At the HSE06 level, the La_Hf substitutional defect in the Mo(110)/m-HfO2(010)/Mo(110) heterostructure (5.4 Å from the electrode's outer plane at interface 1, in the monoclinic HfO2, at a site bonded to 7 O, 9.4×10¹³ per cm²) (remark: one site in one model) shows a charge state at the electrode's Fermi level of -1 e, a number of Bader electrons that the electrode gains from the defect of -0.30, a length of the La atom's shortest bond, to O of 2.210 Å and a Bader charge of the La atom of 2.18 e.

At the HSE06 level, interstitial O in a stack of monoclinic HfO2(010) between TiN(001) electrodes with 3.7 more O per nm² (6.7 Å from the electrode's outer plane at interface 1, in the monoclinic HfO2, 9.4×10¹³ per cm²) (remark: one site in one model) shows a charge state at the electrode's Fermi level of -2 e, a number of Bader electrons that the electrode gains from the defect of -0.84, a length of the O atom's shortest bond, to Hf of 2.100 Å and a Bader charge of the O atom of -1.38 e.